Calculated properties

When HfTaRu2O8 (space group C2/m) is calculated with LAK (remark: doubtful: it includes the strain energy of another functional's geometry), the energy of formation is -2.46 eV/atom.